Simulation summary

r²SCAN ΔSCF on r²SCAN+rVV10 geometries gives a surface Hf atom (bonded to 6 O; 0.9 Å below the adsorbate-free surface's top heavy atom) beside reacted SiH3(NiPr2) (split into C6H16NSi (on Hf and O) and H (on Hf)) on clean m-HfO₂(001) (surface coverage 0.95 nm⁻²) (remark: its lab check passed, but had no case like this; the surface is metastable, as it has a lower form; other products may be lower; less sure for a transition metal in a compound) a Hf 4f7/2 core-level shift with respect to the substrate line of -0.06 eV, a Hf 4f7/2 CLS in the initial-state approximation, relative to the substrate peak of -0.17 eV and a Hf 4f7/2 core-level shift from the substrate line (final-state part only) of 0.11 eV.
r2SCAN predicts that Si diffusion in the Ir bulk (remark: this method missed its lab check) has an overall diffusion activation energy (migration plus any defect formation) of 3.21 eV.
HSE06 predicts that a Sr-on-Zr substitution (Sr_{Zr}) in m-O₂Zr (charge -1, spin 1/2, about C1 symmetry, nucleus: Zr with 7 O at 2.03 to 2.44 Å, 2.04 Å from the atom with the most spin) (remark: this charge is never the stable one; the isotropic part lacks core polarization) has a ⁹¹Zr dipolar hyperfine term T (A∥ = a_iso + 2T) of 0.79 MHz.
HSE06 on r²SCAN geometries predicts that an In atom (bonded to 6 O; 2.85 Å from the defect) at interstitial H (charge -1; as H on metal; nearest metals Ga at 1.6 Å, In at 2.5 Å, In at 2.8 Å, In at 3.0 Å and Ga at 3.2 Å) in amorphous InGaO_x (In/Ga = 2/1) (remark: such values missed their lab check, which had only other elements; a learned potential made the glass; usually not the lowest form at this charge) has a ¹¹⁵In quadrupolar coupling constant C_Q of 301 MHz.